DFT results

PBE+U linear response gives MnO3V [P-1, triclinic] (transition: Néel) a Weiss temperature from linear-response exchange parameters of -111 K. As measured, it has a Curie-Weiss temperature of -430 K (MnO3V I, triclinic distorted ilmenite, dc susceptibility).